Crystal, Space group, Case, Method, Remark, Result
FePt₃ intermetallic, "I4/mmm, no. 139", "(100) surface plane, thickness t = 3.9 Å", LDA, -, calculated electronic band gap 0.0 eV
CaY₂Cu₂Al₇ intermetallic, "C2/m, no. 12", "neutral vacancy on the aluminum sublattice (7-fold site), 36-atom host supercell", r2SCAN, -, electronic density of states near the Fermi level (within about 0.4 eV) 0.416 states/eV per atom
CsSnF₂Br, "Cm, no. 8", -, PBEsol, -, unit cell dimension a 7.022 Å; lattice constant b 7.132 Å; length of lattice vector c 6.021 Å; mass density 4.130 g cm⁻³; average nearest-neighbor distance 2.410 Å; conventional-cell β 99.83 deg
IrGe₄ (iridium germanide), "P3₁21, no. 152", "platinum substituting for germanium (site 2 of 3), 1 of 24 replaced", HSE06, -, energy of substitution 0.0 eV
MgMnBi2S4Br2, C2/m, -, LDA, not the ground state, highest spin moment of any atom 4.197 Bohr magnetons
ZrTi₃Ge₃Si₅, "P2, no. 3", "indium substituting for germanium (next to 2 Ge, 3 Si, 3 Ti and 2 Zr), 1 of 9 replaced", r2SCAN, -, electronic density of states near the Fermi level (within about 0.4 eV) 0.378 states/eV per atom
BaLaNO, "Pca2₁, no. 29", "neutral vacancy on the lanthanum sublattice, 32-atom host supercell", r²SCAN0, -, calculated max. energy gap near EF 2.314 eV; calculated ε(lowest unoccupied) − ε(highest occupied) 2.314 eV; M_tot per cell 3 Bohr magnetons; highest spin moment of any atom 0.575 Bohr magnetons
La₂Zn₄SnGe₃ (lanthanum zinc tin germanide), "C222, no. 21", -, optB88-vdW, -, electronic density of states near the Fermi level (within about 0.4 eV) 0.421 states/eV per atom
Ca₃IrO₆ (calcium iridium oxide), "R3̄, no. 148", -, MACE-MPA-0 (machine-learned potential), -, B0 94 GPa
SnSbTe3, P21/m, "sheet, 1 layer", HSE06, doubtful: it includes the strain energy of another functional's geometry, E_f -0.1 eV atom⁻¹
Y₄SiGeS₂, "I4̄m2, no. 119", "(100) surface plane, thickness t = 11.3 Å", r²SCAN+SOC, doubtful: it includes the strain energy of another functional's geometry, γ_surf 0.8 J m-2
BaPdCuGa intermetallic, "R3m, no. 160", "(112̄0) surface plane, thickness t = 8.7 Å", TM, doubtful: it includes the strain energy of another functional's geometry, γ_surf 1.0 J m-2
SnGe₃Se₃Te, "R3m, no. 160", "(112̄0) surface plane, thickness t = 8.1 Å", HISS+SOC, -, conduction band minimum below the vacuum level 4.0 eV
La3SiN3O2, Fmm2, "F substituting for O (14-fold site), 1 in 8", HSE06, doubtful, M_tot per cell 0.000 Bohr magnetons; highest spin moment of any atom 0.001 Bohr magnetons
TiRhCu4, F-43m, "neutral Ti vacancy, 24-atom cell, from the pure elements", LDA, doubtful: it includes the strain energy of another functional's geometry, E_f 3.8 eV
Cs3TeO3F3, R3, "Cl substituting for F, 1 in 9", PBEsol, -, energy of substitution 2.0 eV
Zn₄Si₃GeO₁₂, "Cm, no. 8", -, r2SCAN, -, Si–neighbour distance averaged over the 4 closest atoms 1.629 Å; Ge–neighbour distance averaged over the 4 closest atoms 1.742 Å
Sc₅Sb₄Se, "Immm, no. 71", "neutral native antimony interstitial, 30 atoms per supercell, pure elements as reference", HSE06, doubtful: it includes the strain energy of another functional's geometry, E_f 3.1 eV
SrTe₃ (strontium telluride), "P4̄2₁m, no. 113", "(100) surface plane, thickness t = 7.8 Å", HISS, -, calculated electronic band gap 2.0 eV
ScAu₂Si (scandium gold silicide), "Cmcm, no. 63", "(110) surface plane, thickness t = 11.1 Å", HSE06, -, calculated electronic band gap 0.0 eV
Cs₂LiRhCl₆ (cesium lithium rhodium chloride), "P3̄m1, no. 164", "sulfur substituting for chlorine, 1 of 18 replaced", HSE06, -, calculated max. energy gap near EF 1.747 eV; calculated ε(lowest unoccupied) − ε(highest occupied) 1.747 eV; M_tot per cell 1 Bohr magnetons; highest spin moment of any atom 0.525 Bohr magnetons
Ni3AuInBi, P3m1, "Hg substituting for In, 1 in 6", r2SCAN, -, energy of substitution 0.7 eV
Mg₆IrZn intermetallic, "I4/mmm, no. 139", -, LDA, -, elastic tensor component C33 61.39 GPa; elastic tensor component C44 62.91 GPa; isotropic Poisson ratio (VRH) 0.285
Ba₂HfSe₄ (barium hafnium selenide), "I4/mmm, no. 139", "(100) surface plane, thickness t = 5.1 Å", HISS, -, calculated Eg^dir 2.896 eV